formula & symmetry & system & theory & Q$_{Bader}$(Cr), q = +2 [e] & Q$_{Bader}$(Cr), q = +1 [e] & Q$_{Bader}$(Cr), q = 0 [e] \\
\hline
3R-MoS$_{2}$ & R3m, #160 & $\mathrm{Cr_{i}}$ center & r2SCAN+rVV10 & 1.30 & 1.17 & 1.15 \\